Simulation summary

Crystal & Space group & Theory & Atomic volume [Å³/atom] \\
\hline
K2B12H3I9 & R3 & r2SCAN meta-GGA & 26.9 \\